compound; system; theory; remark; ¹⁷O QCC (C_Q) [MHz]; asymmetry η_Q of the quadrupole coupling tensor
amorphous InGaZnO4 with a low mass density of 5.24 g cm⁻³; "O atom (neighbours Ga at 1.83 Å (which has 4 O), Zn at 1.90 Å (3 O), In at 2.08 Å (6 O); 2.93 Å from the defect) at an O vacancy (charge 0; the missing O was bonded to 2 Ga and 2 Zn; nearest metals Ga at 1.5 Å, Ga at 1.6 Å, Zn at 2.5 Å, Zn at 3.3 Å and Zn at 3.6 Å)"; HSE06 on r2SCAN geometries; "such values missed their lab check; a learned potential made the glass"; 4.21; 0.58